DFT results

formula & space group & case & functional & remark & result \\
\hline
ordered Cu2CaSi0.5Ge0.5S4 & No. 38 & - & DFT-PBEsol & - & ΔHf -0.84 eV atom⁻¹ \\
Cu3Au-type InSc3 & - & - & DFT (r2SCAN) & - & density of states N(E) averaged over approximately EF ± 0.2 eV 1.861 states/eV per atom; average vF 1.806 10⁵ m/s; Hill-averaged shear modulus GH 33.64 GPa; polycrystalline Young's modulus (Hill) 85.83 GPa; C11 93.89 GPa; C12 48.66 GPa \\
PS2 & P-3m1 & on the lattice of AsS2 & DFT (LDA) & - & density of states N(E) averaged over approximately EF ± 0.2 eV 0.432 states/eV per atom; average vF 5.659 10⁵ m/s \\
Ga3In3AsSb5 & No. 25 & - & DFT-PBEsol & - & density of states N(E) averaged over approximately EF ± 0.4 eV 0.387 states/eV per atom \\
Cu2InRh & No. 25 & - & WC & - & ΔHf 0.03 eV atom⁻¹ \\
thallium monotelluride (TlTe) & No. 140 & - & MACE-MPA-0 (machine-learned potential) & without LO-TO splitting & highest phonon wavenumber at q = 0 (without LO–TO splitting) 143 cm^-1 \\
CdHgSSe & P3m1 & -1.6% biaxial strain in the (0001) plane & PBEsol+D3(BJ) & without LO-TO splitting & highest phonon wavenumber at q = 0 (without LO–TO splitting) 280 cm^-1 \\
Mn4FeGa & C2/m & - & DFT (r2SCAN) & doubtful & mean atomic volume 14.1 A^3/atom \\
PdGaZn2Zr8 & No. 89 & - & PET-OMat-S (machine-learned potential) & - & mean atomic volume 20.2 A^3/atom \\
Co2AgCu & P4mm & - & SevenNet-l3i5 (machine-learned potential) & - & mean atomic volume 13.2 A^3/atom \\
PtSnS4 & No. 115 & - & hybrid DFT (HSE06) & - & energy relative to the Imma ordering -1.844 meV atom⁻¹ \\
ordered Ba0.5Ca0.5N2 & No. 5 & under +3% shear between [001] and [010] & PET-MAD-S 1.6 (machine-learned potential) & - & E(ε) − E(0) 1.566 meV atom⁻¹; stress in shear 1.041 GPa \\
Ag3SH2 & Immm & on the lattice of Ag3SF2 & DFT-PBEsol & - & calculated band gap 0.00 eV \\
carbon bisulfide (CS2) & No. 64 & under 1 GPa & rVV10 & - & mean atomic volume 22.6 A^3/atom \\
MnAg5Al & P4/mmm & - & DFT-PBEsol & - & compression modulus 101 GPa \\
ordered In0.2Ga0.8P0.4As0.6 & No. 44 & - & hybrid DFT (HSE06) & - & calculated band gap 1.35 eV \\
LaYNa2Te4 & No. 10 & - & hybrid DFT (HSE06) & - & calculated smallest direct gap 1.975 eV; hole effective mass mh* harmonically averaged over directions 0.393 m₀ \\
V3Se4 & P-1 & +1.5% uniaxial strain along [001], other dimensions held & DFT (r2SCAN) & - & density of states N(E) averaged over approximately EF ± 0.4 eV 0.447 states/eV per atom; spin polarization near the Fermi level 64.91 %; largest local magnetic moment (spin contribution) 2.376 μB \\
Nb3Mo13 & Amm2 & -0.8% biaxial strain in the (001) plane & DFT (r2SCAN) & - & longest Nb bond length in the first coordination shell 2.771 Å; lattice strain perpendicular to the (001) planes 0.835 % \\
Lu4AsTe3 & No. 65 & - & DFT-PBEsol & - & density of states N(E) averaged over approximately EF ± 0.2 eV 0.368 states/eV per atom \\
PdCaSi3 & No. 65 & - & optB86b-vdW & - & calculated band gap 0.00 eV \\
ZrVS3Se & Pm & - & r2SCAN+rVV10 & - & mass density 4.188 g/cc; avg. NN distance rNN 2.449 Å; lattice parameter along the a axis 5.886 Å; b-axis lattice constant 3.515 Å; unit-cell edge length c 6.080 Å; lattice parameter β (conventional cell) 90.10 deg \\
Au2Nb & No. 191 & +3% equibiaxial strain in (0001) & WC & doubtful & density of states N(E) averaged over approximately EF ± 0.2 eV 0.332 states/eV per atom; average vF 5.114 10⁵ m/s \\
Ni2AgCuSn4 & P-3m1 & - & hybrid DFT (HSE06) & - & ΔHf -0.13 eV atom⁻¹ \\
V5C3P2 & No. 166 & - & PET-OMAD-S (machine-learned potential) & without LO-TO splitting & highest phonon wavenumber at q = 0 (without LO–TO splitting) 676 cm^-1 \\
Pb2In & No. 139 & - & DFT-PBEsol & - & lowest optical phonon frequency at Γ (imaginary shown as negative) 28.31 cm^-1 \\
Ni4PdCo3 & No. 8 & - & EAM (force field) & - & Hill-averaged shear modulus GH 64.67 GPa; polycrystalline Young's modulus (Hill) 172.4 GPa; Poisson's ratio (Hill) 0.333; longitudinal sound speed in the polycrystalline material 5.280 km s⁻¹; transverse acoustic velocity vT in polycrystalline form 2.640 km s⁻¹; Debye temperature from elastic constants 389.6 K \\
Sn2H2Cl4 & No. 14 & +1% equibiaxial strain in (001) & hybrid DFT (HSE06) & - & calculated band gap 4.37 eV \\
Hf13Ba2O22 & No. 64 & - & AM05 & - & density of states N(E) averaged over approximately EF ± 0.4 eV 0.279 states/eV per atom \\
MoTa3C4 & No. 166 & - & BEEF-vdW & - & density of states N(E) averaged over approximately EF ± 0.2 eV 0.378 states/eV per atom \\
PdTa5 & No. 12 & - & PET-OMAD-S (machine-learned potential) & - & compression modulus 194 GPa \\
UPd2Ga3 & P6/mmm & - & DFT-PBEsol & not the ground state & mean atomic volume 16.9 A^3/atom \\